With hybrid DFT (HSE06), we obtain for a neutral tungsten monovacancy (next to 8 W) in trigonal NbW4Mo (space group P3m1) (relative to the pure elements, supercell of 36 atoms) (remark: doubtful: it includes the strain energy of another functional's geometry) a defect formation enthalpy ΔH_f of 5.1 eV.